* Ca2TiO4 (Pbca): r2SCAN computed least direct gap 2.83 eV
* Li3Y2Co9O18 (C2/m): r2SCAN computed least direct gap 1.46 eV
* BInO2 (R-3c, no. 167): r2SCAN computed least direct gap 2.00 eV
* ThZr(CN2)N2 (Pm): HSE06 computed least direct gap 3.74 eV
* GeLi2O6W (R3, no. 146): HSE06 computed least direct gap 4.38 eV
* Cl2Sn (P-3m1, no. 164): r2SCAN+rVV10 computed least direct gap 2.72 eV [experiment: Cl2Sn (Pnma): band gap 3.9 eV]
* O2ScTl (Pmmn, no. 59): HSE06 computed least direct gap 1.03 eV
* BH2N (Cmc2_1, no. 36): HSE06 computed least direct gap 6.81 eV
* F6GeLi2 (Fm-3m, no. 225): HSE06 computed least direct gap 8.34 eV, density 3.09 g/cm³, energy above competing phases 256 meV/atom
* CCl2O3 (Amm2, no. 38): HSE06 computed least direct gap 2.75 eV
* As2Li4Zn (Pmn2_1, no. 31): r2SCAN+rVV10 computed least direct gap 1.52 eV
* Al4O9Sb2 (Pbam, no. 55): HSE06 computed least direct gap 4.23 eV, computed band gap with spin-orbit coupling 4.12 eV
* I4LaLi (I4_1/a, no. 88): r2SCAN+rVV10 computed least direct gap 2.88 eV
* NbOsSb (F-43m, no. 216): r2SCAN computed least direct gap 1.82 eV
* As2BeCs4 (R-3m, no. 166): HSE06 computed least direct gap 1.78 eV
* InVO4 (Cmcm): HSE06 computed least direct gap 4.71 eV